Calculated properties

amorphous SiO2 with 4.1 OH per nm², reaction [C2H2N3]* + Mo(CO)6 → [C2H2N3]Mo(CO)5* + CO at a full inhibitor layer of 1,2,4-triazole (bound by triazole + OH* → C2H2N3* + H2O; 3.4 per nm²), less one molecule per cell,, 1.45 nm² cell, gas at 10 Pa by transition-state theory on r2SCAN+rVV10 (remark: not checked against measurements; from a constrained structure, not a true saddle; one patch of a glass that a learned potential made; the slab has a lower form; with estimated vibrations) -> Arrhenius activation energy for reaction from the adsorbed state (250 °C) 1.38 eV, log10 of the attempt frequency for reaction from the adsorbed state in s⁻¹ at 250 °C 12.1, log10(k/s⁻¹) from the adsorbed state at 250 °C -1.2, log10(k$_{rev}$/s⁻¹) at 250 °C 4.1, log10 of the reactive sticking probability at 250 °C -12.1
amorphous Al$_2$O$_3$ with 7.2 OH/nm², reaction O-H* + BuCCH → O-(BuCCH·H)* (BuCCH = 1-hexyne), at a gas pressure of 10 Pa, in a 1.11 nm² simulation cell by transition-state theory on HSE06-D3(BJ)//r2SCAN+rVV10 (remark: r2SCAN+rVV10 missed its lab check on sticking probabilities; includes a surface proton's move; one patch of a glass that a learned potential made; other bonds change too; the slab has a lower form) -> Arrhenius activation energy for reaction from the adsorbed state (250 °C) 1.46 eV, log10(k/s⁻¹) from the adsorbed state at 250 °C -3.2, log10(k$_{rev}$/s⁻¹) at 250 °C -0.4, lg(r$_f$ / s⁻¹) per site, reverse reaction excluded, T = 250 °C -7.7